CsRbS4Sn2Sr (Cm, No. 8)
functional: r2SCANh
theoretical bandgap energy: 1.50 eV

AgCaS3Y (P21/m, No. 11), (001) surface plane, 8.8 Å slab
functional: HSEsol
theoretical bandgap energy: 2.21 eV

CoPdP (P4/nmm), (100) surface, 7.1 Å film
functional: hybrid DFT (HSE06)
theoretical bandgap energy: 0.00 eV

MgV4S8 (F-43m), (001) surface, 9.7 Å film
functional: DFT-PBEsol
theoretical bandgap energy: 0.00 eV

copper(II) metavanadate (CuV2O6) (P-1, No. 2), (110) surface plane, 9.6 Å slab
functional: WC
theoretical bandgap energy: 0.34 eV

K2Li2SnTe4 (Fmm2, No. 42), (110) surface plane, 17.3 Å slab
functional: vdW-DF-cx
theoretical bandgap energy: 1.20 eV

MnTi2V2 (I4/mmm, No. 139), (101) surface plane, 11.8 Å slab
functional: hybrid DFT (HSE06)
theoretical bandgap energy: 0.00 eV

As2Cs5Cu (R-3m, No. 166), (10-10) surface plane, 8.8 Å slab
functional: hybrid DFT (HSE06)
theoretical bandgap energy: 0.00 eV